Calculated properties

| Formula | Symmetry | System | Method | Remark | Calculated smallest direct gap [eV] | observed |
|---|---|---|---|---|---|---|
| BeCdSe2 | Pmn21, #31 | - | DFT-HSE06 | - | 2.416 | - |
| Ba2SeTe(11-20) | R-3m, #166 | film thickness 19.0 Å | HSEsol | - | 2.203 | - |
| Ag2HgBr4(101) | I-42m, #121 | film thickness 10.7 Å | r²SCAN+SOC | - | 1.901 | - |
| GeSiO4 | Cmmm | (010) surface, 15.3 Å film | DFT-HSE06 | - | 4.440 | - |
| Ba2SH2 | P-3m1, #164 | - | DFT-HSE06 | - | 3.492 | - |
| WMo4S10 | Cm, #8 | two-dimensional (2D) nanosheet, 2 layers thick | r²SCAN+D3(BJ) | - | 1.731 | Mo0.8W0.2S2 (alloy, P63/mmc): optical gap = 1.82 eV (monolayer, PL emission energy, photoluminescence) |
| BaSrZn2Sn2(11-20) | P-3m1, #164 | film thickness 9.2 Å | DFT-HSE06 | doubtful: the cells may differ in a second way, such as a distortion that only some of them made, so their differences needn't come from the stated change | 0.429 | - |
| marrite (AgPbAsS3) | - | (001) facet, film thickness 10.8 Å | HSE12 | - | 2.741 | - |
| Mg2C | Fm-3m | (111) surface, 9.4 Å film | GW (G0W0@r²SCAN) | - | 1.543 | - |
| Ag2CdSiTe4 | I-42m | (100) surface, 12.5 Å film | DFT-HSE06 | - | 1.647 | - |
| CsRb4F5(100) | C2/m, #12 | film thickness 5.8 Å | DFT-HSE06 | - | 5.003 | - |
| ScMoO4F | C2/m, #12 | - | MS0 | - | 4.250 | - |